Calculated properties

At the r²SCAN+rVV10 level, HfWS₂Se₂ in #160 shows a density of 7.622 g cm⁻³, a mean NN distance of 2.521 Å, an a-axis lattice constant of 3.409 Å, a lattice parameter c of 37.94 Å and a mean distance between the hafnium site and the 6 closest atoms of 2.573 Å. According to r²SCAN, InLi₄La in #65 has a density of 3.429 g cm⁻³, a mean NN distance of 2.897 Å, an a-axis lattice constant of 5.543 Å, a b lattice parameter of 10.45 Å, a lattice parameter c of 4.708 Å and an average distance from the Li site to its first coordination shell of 2.994 Å. According to r²SCAN+D3(BJ), La₃H₃I₂ClBr₃ in #8 has a density of 4.835 g cm⁻³, a mean NN distance of 2.735 Å, an a-axis lattice constant of 7.144 Å, a b lattice parameter of 12.37 Å, a lattice parameter c of 7.738 Å and a conventional-cell β of 107.6 °. According to r²SCAN, Rh₃Ti₂Y in #123 has a density of 8.290 g cm⁻³, a mean NN distance of 2.688 Å, an a-axis lattice constant of 3.087 Å, a lattice parameter c of 10.37 Å and a mean distance between the titanium site and the 8 closest atoms of 2.649 Å. According to r²SCAN, NaZnAs in P-6m2 has a density of 4.004 g cm⁻³, a mean NN distance of 2.693 Å, an a-axis lattice constant of 4.134 Å, a lattice parameter c of 4.576 Å and a mean distance between the zinc site and the 3 closest atoms of 2.387 Å. According to r²SCAN, TiZrNb₂N₄ in #156 has a density of 7.387 g cm⁻³, a mean NN distance of 2.183 Å, an a-axis lattice constant of 3.014 Å, a lattice parameter c of 10.89 Å and a mean distance between the niobium site and the 6 closest atoms of 2.210 Å. According to r²SCAN, Zn₂SrGeSi in #107 has a density of 5.407 g cm⁻³, a mean NN distance of 2.658 Å, an a-axis lattice constant of 4.364 Å, a lattice parameter c of 10.29 Å and a mean distance between the zinc site and the 4 closest atoms of 2.564 Å. According to r²SCAN, MoPt2 in I4/mmm has a density of 17.34 g cm⁻³, a mean NN distance of 2.740 Å, an a-axis lattice constant of 3.356 Å, a lattice parameter c of 8.264 Å and a mean distance between the molybdenum site and the 10 closest atoms of 2.745 Å. According to r²SCAN, Cu₃Pt₂Ba in #191 has a density of 11.12 g cm⁻³, a mean NN distance of 2.682 Å, an a-axis lattice constant of 5.522 Å, a lattice parameter c of 4.061 Å and a mean distance between the platinum site and the 6 closest atoms of 2.581 Å. According to r²SCAN, AlInPSb in #156 has a density of 4.448 g cm⁻³, a mean NN distance of 2.497 Å, an a-axis lattice constant of 4.261 Å, a lattice parameter c of 6.993 Å and a mean distance between the phosphorus site and the 4 closest atoms of 2.542 Å. At the r²SCAN level, GaCo₂Fe in #225 (biaxially strained by +1.6% in the (001) plane) shows a density of 8.739 g cm⁻³, a mean NN distance of 2.468 Å, a distance from cobalt to the closest atom in its first coordination shell of 2.468 Å, a d_max from Co to its first coordination shell of 2.468 Å and a perpendicular strain ε_⊥ along the (001) normal of -1.725 %. According to r²SCAN, BiTeF in #186 has a density of 7.052 g cm⁻³, a mean NN distance of 2.699 Å, an a-axis lattice constant of 4.173 Å, a lattice parameter c of 11.10 Å and a mean distance between the tellurium site and the 10 closest atoms of 3.483 Å. At the HSE06 level, Cd₄CaSrO₆ in #5 shows a density of 6.778 g cm⁻³, a mean NN distance of 2.318 Å, an a-axis lattice constant of 5.822 Å, a b lattice parameter of 10.21 Å, a lattice parameter c of 5.856 Å and a conventional-cell β of 108.7 °. According to PBEsol, ScYCTe in #186 has a density of 5.797 g cm⁻³, a mean NN distance of 2.561 Å, an a-axis lattice constant of 3.662 Å, a lattice parameter c of 13.49 Å and a mean distance between the tellurium site and the 6 closest atoms of 3.006 Å. According to r²SCAN, Mg₂Zr₃ in #166 has a density of 4.792 g cm⁻³, a mean NN distance of 2.951 Å, an a-axis lattice constant of 5.010 Å, a lattice parameter c of 15.42 Å and a mean distance between the zirconium site and the 8 closest atoms of 3.117 Å. At the HSE06 level, KRbAg2Se2 in P4mm shows a density of 4.980 g cm⁻³, a mean NN distance of 3.007 Å, an average nearest-neighbor distance around K (CN = 9) of 3.446 Å and an average nearest-neighbor distance around Rb (CN = 9) of 3.498 Å.